Calculated properties

1. zinc-blende GeSi (F-43m, cubic), phosphorus substituting for germanium, modeled as ordered, charge state q = +1, no phonon scattering by electrons or holes: HSE06 (partly with r2SCAN force constants) + T-matrix and Boltzmann transport (remark: the same calculation in r2SCAN missed its lab check on dopants that give free carriers; the real, disordered material conducts heat much less well) threshold defect concentration (lowering the lattice thermal conductivity at 300 K by 10%) 2e+19 cm⁻³, threshold defect concentration (lowering the lattice thermal conductivity at 300 K by 50%) 3.2e+20 cm⁻³
2. zinc-blende InAs (F-43m, cubic), phosphorus substituting for arsenic, electrically neutral: PBEsol (partly with r2SCAN force constants) + T-matrix and Boltzmann transport (remark: the same calculation in r2SCAN missed its lab check; the host's gap nearly or wholly closes in this functional) threshold defect concentration (lowering the lattice thermal conductivity at 300 K by 10%) 1e+20 cm⁻³
3. Ge-I, copper on a lattice site, charge state -3, free-carrier scattering neglected: r2SCAN + T-matrix and Boltzmann transport (remark: this method missed its lab check on dopants that give free carriers; sensitive to a small gap between the defect's levels) threshold defect concentration (lowering the lattice thermal conductivity at 300 K by 10%) 1.5e+19 cm⁻³, threshold defect concentration (lowering the lattice thermal conductivity at 300 K by 50%) 2.6e+20 cm⁻³
4. BN (F-43m, cubic), interstitial arsenic atom, charge state +3, free-carrier scattering neglected: HSE06 (partly with r2SCAN force constants) + T-matrix and Boltzmann transport (remark: the same calculation in r2SCAN missed its lab check on dopants that give free carriers; the defect's scattering is probably a little low) threshold defect concentration (lowering the lattice thermal conductivity at 300 K by 10%) 1.4e+18 cm⁻³, threshold defect concentration (lowering the lattice thermal conductivity at 300 K by 50%) 2.3e+19 cm⁻³